First-principles data

## bare monoclinic WO3(001), ordered monolayer of the thiol C18H38S (R-SH → RS* + H*, R = octadecyl, H* on a surface anion), 3.69 molecules per nm², 2 per cell
optB88-vdW on rev-vdW-DF2 geometries results
remark: not checked against measurements; protons moved, so the layer isn't quite the equation's product
monolayer formation energy per molecule from the uncoated substrate and the vapor (negative values favorable): -3.10 eV